When Mg2MnCl6 (C2/m) is calculated with DFT (r2SCAN), the computed band gap is 3.08 eV.

When a neutral O monovacancy (V(O)) (next to 2 Hf and 2 Zn) in Zn2HfO4 (Imma) (28-atom cell) is calculated with hybrid DFT (HSE06), the computed largest energy gap near the Fermi level is 3.291 eV and the computed ε(lowest unoccupied) − ε(highest occupied) is 3.291 eV.

We ran hybrid DFT (HSE06) on Rb2TeBr6 (101) (I4/m) (18.6 Å film) and found that its mean nearest-neighbour (NN) spacing is 2.896 angstrom, its film thickness measured between the outermost atomic centers is 15.98 angstrom and its minimum nearest-neighbour distance is 2.678 angstrom.

When NiCu3 (110) (P4/mmm) (3.5 Å film) is calculated with HISS (remark: doubtful: it includes the strain energy of another functional's geometry), the specific surface energy is 1.24 J/m².

We ran hybrid DFT (HSE06) on Se substituting for S in MgHgZn2S4 (I-42m) (1 in 16) and found that its computed largest energy gap near the Fermi level is 2.560 eV and its computed ε(lowest unoccupied) − ε(highest occupied) is 2.560 eV.

We ran DFT-PBEsol on S substituting for C in Y3SnC (R-3m) (1 in 7) and found that its substitution energy is -1.80 eV.

When RaGaAs (11-20) (P3m1) (13.1 Å film) is calculated with DFT (r2SCAN), the CBM depth below vacuum is 2.78 eV.

When a 2D form of MnGeTe3 (R-3) (2 layers) is calculated with r2SCAN+rVV10, the cleaving energy is 0.35 J/m².